Crystal & Space group & System & Theory & Remark & Result \\
\hline
Si2GeSn & P3m1 & Bi substituting for Sn (next to 3 Ge and 1 Si), 1 in 12 & PET-MAD-S 1.6 (machine-learned potential) & - & substitution energy E$_{sub}$ 0.83 eV \\
Au$_{3}$Zn & P$\bar{6}$m2, No. 187 & - & PBEsol & doubtful & D(E) averaged from about 0.4 eV below to about 0.4 eV above E$_{F}$ 0.392 states/eV per atom \\
ZrSnS$_{2}$Se$_{2}$ & P$\bar{1}$, No. 2 & Sn-site Al, 1 out of 4 & MACE-MPA-0+D3(BJ) (machine-learned potential) & - & substitution energy E$_{sub}$ -0.66 eV \\
NbSn$_{2}$PtTe$_{8}$ & P2/m, No. 10 & - & r²SCAN+D3(BJ) & - & average nearest-neighbor distance around Te (CN = 3) 2.863 Å \\